{"formula": "ZrIr3 contact to O-terminated diamond(001)", "xc": "r2SCAN with HSE06 band edges", "remark": "this method failed its lab check", "n-type Schottky barrier height [eV]": 3.48, "p-type Schottky barrier height [eV]": 1.82}
{"formula": "Pm-3m LaPb3(111) on P63/mmc InGaO3(0001)", "xc": "r2SCAN+rVV10 with HSE06 band edges", "remark": "this method failed a lab check: a barrier's change between two metals on one substrate", "n-type Schottky barrier height [eV]": -0.57, "p-type Schottky barrier height [eV]": 3.87}
{"formula": "film of P21/m zirconium tritelluride (001) on R-3m cuprous ferrite (01-12)", "xc": "r2SCAN+rVV10", "remark": "this method failed a lab check: work of separation", "ideal work of separation (W_sep) [J/m^2]": 0.46}
{"formula": "I41/amd yttrium disilicide (001) on Pm-3m strontium zirconate (100)", "xc": "r2SCAN+rVV10 with HSE06 band edges", "remark": "this method failed a lab check: a barrier's change between two metals on one substrate", "n-type Schottky barrier height [eV]": 1.88, "p-type Schottky barrier height [eV]": 2.97}
{"formula": "MgAl2Se4/hafnium nitride iodide vdW heterojunction", "xc": "r2SCAN+rVV10 with HSE06 band edges", "remark": "this method failed a lab check: barrier for holes", "valence band discontinuity ΔE_v (positive if higher in HfNI) [eV]": 0.154}
{"formula": "film of Fm-3m potassium bromide (110) on F-43m gallium phosphide (110)", "xc": "r2SCAN+rVV10", "ideal work of separation (W_sep) [J/m^2]": 0.32, "d_min (film–substrate) [Å]": 2.55, "interface dipole (ID) [eV]": -2.14}
{"formula": "film of Pa-3 copper disulfide (100) on Fm-3m lead sulfide (100)", "xc": "r2SCAN+rVV10", "d_min (film–substrate) [Å]": 2.97, "interface dipole (ID) [eV]": 0.81}
{"formula": "interface between largely disordered BaHf and amorphous hafnium oxide, with 7 O/nm² at the interface", "xc": "r²SCAN", "remark": "a learned potential made the glass; this method failed its lab check", "gate electrode EWF [eV]": 3.425}
{"formula": "Ga(010) on ZrO2(001) (baddeleyite structure)", "xc": "r2SCAN+rVV10", "interlayer distance at the interface [Å]": 1.66}
{"formula": "yttrium contact to cadmium telluride (110)", "xc": "r2SCAN with HSE06 band edges", "remark": "this method failed a lab check: a barrier's change between two contacts on one III–V crystal; this method failed a lab check: a barrier's change between two nitrides or other such compounds on Si or Ge", "n-type Schottky barrier height [eV]": -0.10, "p-type Schottky barrier height [eV]": 1.34}
{"formula": "gallium antimonide/In0.0625Al0.4375Ga0.5Sb grown on InAs(001)", "xc": "HSE06 + SOC", "conduction band discontinuity ΔE_c (positive if higher in In0.0625Al0.4375Ga0.5Sb) [eV]": 0.322, "valence band discontinuity ΔE_v (positive if higher in GaSb) [eV]": 0.163, "computed energy gap of GaSb [eV]": 0.610, "computed energy gap of In0.0625Al0.4375Ga0.5Sb [eV]": 1.095}
{"formula": "film of P4/nmm neodymium oxybromide (001) on F-43m aluminum antimonide (100)", "xc": "r2SCAN+rVV10", "ideal work of separation (W_sep) [J/m^2]": 0.18, "d_min (film–substrate) [Å]": 3.86, "interface dipole (ID) [eV]": -0.17}